Calculated properties

SiO2 (amorphous, free surface OH: 1.4 nm⁻²), etch step (*O)3Si(OH) + HCl(g) → (*O)2SiCl(OH) + *OH (HCl breaking the Si-O back bond), initial d(Si-O) = 1.62, 1.64, 1.64, 1.66 Å at the reacting Si, 1.66 Å bond broken, cell area 1.45 nm² / r2SCAN+rVV10 (remark: one patch of a glass that a learned potential made; one site of one small amorphous model; the surface is metastable, as it has a lower form) / zero-point correction to the adsorption energy before reaction 0.06 eV